DFT results

BeAl₂Si₂O₈ in I4₁/acd, no. 142, (110) surface plane
functional: DFT-r2SCAN
surface energy: 1.8 J/m2

TiMnCo in Cmcm, no. 63, (110) surface plane
functional: DFT-r2SCAN
surface energy: 2.2 J/m2

PbSb2O6-type SrSb2O6 in P-31m, (11-22) surface
functional: r2SCAN+rVV10
surface energy: 1.2 J/m2

Zr₂AlSi in Amm2, no. 38, (001) surface plane
functional: DFT-r2SCAN
surface energy: 1.9 J/m2